Calculated properties

The band of the O-H stretch of hydrogen-bonded OH bonded to three Ti (the higher in wavenumber of 2 such; one mode per cell) at the reacting site after the step O-H* + MoO2Cl2 → O-MoO2Cl* + HCl on TiN(111), with a full layer of O in the places of the next N, and H on one O in three (0.9 nm² cell) was studied in r²SCAN+rVV10 (remark: such values missed their lab check in r2SCAN+rVV10; an idealized termination; the product may have lower forms; rough for a hydrogen-bonded group), where its anharmonic vibrational frequency in the Morse approximation equals 3251 cm-1.